CoFePt2Ni4 (Pmmm), -0.8% biaxial strain in the (001) plane | DFT (LDA) | net moment 0.9 μB/atom
ScNbP2I2 (No. 6) | PET-OMAD-S+D3(BJ) (machine-learned potential) (remark: without LO-TO splitting) | top optical phonon 395 cm-1
Sr2ZrRuO6 (I4/m) | DFT-PBEsol | volume 13 Å³/atom
InCuO (C2/c), at 5 GPa | DFT-r2SCAN | longest distance from O to its first shell of neighbours 1.825 Å | change in volume -8.971 %
barium strontium tin oxide (Ba2SrSn3O9) (No. 123), -1.5% biaxial strain parallel to (001) | HSE06@PBE | calculated smallest direct gap 3.640 eV
Ge3Si3N8 (No. 146) | DFT-r2SCAN | calculated band gap 3.7 eV
Ge2Sc2Te5 (No. 164), P-3m1 site ordering, fraction of unlike pairs = 14% | rev-vdW-DF2 | energy of formation -0.7 eV/atom
bismuth manganese scandium oxide (BiMn2ScO6) (No. 146) | LDA+U | largest spin moment on one atom 4.347 μB
Cd2PI (No. 156), +1% axial strain in the [11-20] direction | DFT-PBEsol | energy relative to the unstrained cell 0.394 meV/atom | uniaxial stress, positive in tension 0.461 GPa
Ag2Cu3NiSn2 (R3m), at 3 GPa | DFT-PBE | lattice constant a 4.432 Å | lattice constant c 22.08 Å | density 9.317 g/cm³ | mean distance to the nearest neighbour 2.632 Å
In2AlP2As (No. 156) | GW (G0W0 from PBE) | calculated band gap 0.9 eV
δ′-niobium nitride, +2% axial strain in the [0001] direction | DFT-PBEsol | lattice constant a 2.945 Å | lattice constant c 5.616 Å | density 8.416 g/cm³ | mean distance to the nearest neighbour 2.205 Å | shortest distance from Nb to its first shell of neighbours 2.205 Å | longest distance from Nb to its first shell of neighbours 2.205 Å; vs measured: unstrained NbN (δ', hexagonal, P63/mmc): a = 2.965, c = 5.535 Å; unstrained NbN (δ, cubic, Fm-3m): density = 8.3 g/cm³